First-principles data

H/Si(001)-(2×1), reaction SiCl2(g) + H* → SiHCl2* (insertion in a surface bond) at a surface Si atom, 2.36 nm² slab cell by transition-state theory on ωB97M-V//r²SCAN+rVV10 (remark: not checked against measurements) => log10 of the rate of crossing the barrier in s⁻¹ (from the gas at 1 Torr, per free site, 400 °C) -1.0, log10 of the rate of crossing the barrier in s⁻¹ (from the gas at 1 Torr, per free site, 600 °C) -0.4, log10 of the rate of crossing the barrier in s⁻¹ (from the gas at 1 Torr, per free site, 800 °C) 0.0, log10 of the rate of crossing the barrier in s⁻¹ (from the gas at 1 Torr, per free site, 1000 °C) 0.4, log10 of the rate constant of crossing the barrier in s⁻¹ (from the adsorbed state, 400 °C) 6.4, log10 of the rate constant of crossing the barrier in s⁻¹ (from the adsorbed state, 600 °C) 7.8